Q: What does r2SCAN give for F6 Ir1 Na2 in P42/mnm, No. 136?
A: The mean atomic spin moment of iridium including its induced spin density is 1 Bohr magnetons.